| formula | space group | system | theory | remark | result |
|---|---|---|---|---|---|
| monoclinic Cu3Ga3Te4Se2 | C2 | - | DFT-r2SCAN | - | calculated band-gap energy 0.59 eV |
| monoclinic TaMoC | C2/m | face: (1 0 0) | DFT-r2SCAN | - | (100) surface energy (lowest-energy termination) 2.82 J/m²; WF of the (100) termination with the lowest surface energy 4.68 eV |
| hexagonal AuScO2 | P63/mmc | - | DFT-r2SCAN | no self-trapped carrier was found | STH binding energy 0.00 eV |
| monoclinic Pt2As2O | Cm | - | DFT-r2SCAN | - | V/N 18.0 Å³/atom |
| monoclinic YCI | C2/m | - | r2SCAN+D4 | - | magnetic moment per atom 0.00 μB/atom |
| monoclinic Ba3CaPb2O8 | Pm | - | DFT-r2SCAN | - | theoretical density 6.92 g/cm3; formation energy with respect to competing phases 72 meV per atom; cohesive energy of the solid 4.77 eV per atom |
| tetragonal CuGa2AsTe2(100) slab | I-4m2 | against: water | band alignment (HSE06, as a correction to r2SCAN+rVV10) | - | HSE06 driving force for photocatalytic H₂ evolution at pH 7 0.28 eV; depth of the valence band edge below the water oxidation level at pH 7 with the HSE06 hybrid functional -0.40 eV; HSE06 minimum band-edge margin for overall water splitting at neutral pH -0.40 eV |
| K2Ca2Si2O7 | P-31m | - | r2SCAN+rVV10 | - | B_0 105 GPa |